First-principles data

The (100) surface of CaAl4O7 (space group C2/c) (ending in O over Al) was studied in r²SCAN, where its surface energy equals 1.04 J/m².

Within r²SCAN, the (100) surface of MgTa2O6 (space group P42/mnm) (ending in 3 O over MgTa2) is found to have a surface energy of 1.29 J/m².

The (001) surface of Cu2CdSnTe4 (space group I-42m) (ending in half a plane of Cu over 2 Te) was studied in r2SCAN+rVV10, where its surface energy equals 0.41 J/m².

The (100) surface of Sc4In3Al (space group P4/mmm) (ending in half a plane of Sc over In3Al) was studied in r²SCAN, where its surface energy equals 1.45 J/m².